Within SevenNet-l3i5 (machine-learned potential), rhombohedral LiBi (R3̄m) is found to have a relative energy E_rel (reference: P4/mmm structure) of 13.72 meV atom⁻¹. Within RPA@r2SCAN, rhombohedral Pb₂STe (R3̄m) is found to have a relative energy E_rel (reference: P4/mmm structure) of -75.33 meV atom⁻¹. tetragonal MgY₂Ag (P4mm) was studied in AM05 (remark: doubtful: it includes the strain energy of another functional's geometry), where its relative energy E_rel (reference: P4/mmm structure) equals 77.68 meV atom⁻¹. orthorhombic VCu₃ (Pmmn) was studied in BLYP+SOC (remark: doubtful: it includes the strain energy of another functional's geometry), where its relative energy E_rel (reference: P4/mmm structure) equals 97.47 meV atom⁻¹. Within DFT (LDA), USn (Pm-3m) (remark: doubtful: it includes the strain energy of another functional's geometry) is found to have a relative energy E_rel (reference: P4/mmm structure) of 228.5 meV atom⁻¹. Within RPA@PBEsol, FeAu (Pm-3m) (remark: not the ground state; doubtful: it includes the strain energy of another functional's geometry) is found to have a relative energy E_rel (reference: P4/mmm structure) of 55.09 meV atom⁻¹. V6MoFe (Pm-3) was studied in DFT (LDA) (remark: doubtful: it includes the strain energy of another functional's geometry), where its relative energy E_rel (reference: P4/mmm structure) equals 66.14 meV atom⁻¹. L10 CoNi (relaxed from Cmmm) was studied in LAK (remark: doubtful: it includes the strain energy of another functional's geometry), where its relative energy E_rel (reference: P4/mmm structure) equals -0.25 meV atom⁻¹. Within RPA@r2SCAN, orthorhombic CrCo (Pnma) is found to have a relative energy E_rel (reference: P4/mmm structure) of 28.86 meV atom⁻¹. Within DFT (LDA), tetragonal Pb₂HfNbO₆ (I4mm) (remark: doubtful: it includes the strain energy of another functional's geometry) is found to have a relative energy E_rel (reference: P4/mmm structure) of 1.59 meV atom⁻¹. Within MS-B86bl, rhombohedral VPd₂Au (R3̄m) (remark: doubtful: it includes the strain energy of another functional's geometry) is found to have a relative energy E_rel (reference: P4/mmm structure) of 70.70 meV atom⁻¹. BaSrCo2O6 (P4/mmm) (started as P4/m) was studied in SevenNet-0 (machine-learned potential), where its relative energy E_rel (reference: P4/mmm structure) equals 0.00 meV atom⁻¹. Within rigid-ion Morse (force field), Ba2SnTiO6 (Fm-3m) is found to have a relative energy E_rel (reference: P4/mmm structure) of -2.90 meV atom⁻¹. Within PET-OMat-S (machine-learned potential), Ti4PdCu (I422) is found to have a relative energy E_rel (reference: P4/mmm structure) of 132.7 meV atom⁻¹. orthorhombic Y₂ZnIn (Amm2) was studied in MS2 (remark: doubtful: it includes the strain energy of another functional's geometry), where its relative energy E_rel (reference: P4/mmm structure) equals 46.03 meV atom⁻¹. Within EAM (force field), cubic AuCu₂Al (F4̄3m) is found to have a relative energy E_rel (reference: P4/mmm structure) of 41.02 meV atom⁻¹.